DFT results

## silicon (100)-(2×1) surface with one OH group and one hydrogen atom per dimer and the groups lined up on one side of the row, band of the bend of OH bonded to Si (mixed with the Si-O stretch of OH bonded to Si; motion of the slab's own bonds; one mode per cell) at the reacting site after the step O-H* + HfCl4 → O-HfCl3* + HCl, cell area 1.2 nm²
DFT (PBEsol) results
remark: not checked against measurements; the product may have lower forms
per-cell infrared absorption intensity for light polarized normal to the surface: 3.5 km/mol

## hydroxylated α-cristobalite SiO2(101) (single silanols, 4.9 OH/nm²), band of the O-H stretch of OH bonded to Hf and Si (one mode per cell) at the reacting site before the step Hf-O-H* + AlMe3 → Hf-O-AlMe2* + CH4 (earlier: HfCl4 binds at O-H and loses Cl as HCl, then H2O replaces the grafted group's Cl with OH, releasing HCl (three times)), cell area 1.6 nm²
DFT (PBEsol) results
remark: not checked against measurements; rough, from few k-points
infrared intensity per cell, sum of the two in-plane polarizations: 170 km/mol